Computed values

Calculations on Pbcn-phase Hf0.5Zr0.5O2 with Sn substituting 6.25% of the cations (on a (001) polar-phase template at -2% epitaxial strain, in its own energetically favored orientation, one Hf15Zr15Sn2O64 quasirandom configuration) with r²SCAN+rVV10 (remark: not checked against measurements) yield an energy relative to the polar Pca21 film of 25.9 meV per formula unit.